Calculated properties

| Crystal | Symmetry | Method | V/N [Å3/atom] |
|---|---|---|---|
| MgAuZn₂ | I4/mmm, #139 | PET-MAD-S 1.6 (machine-learned potential) | 15.8 |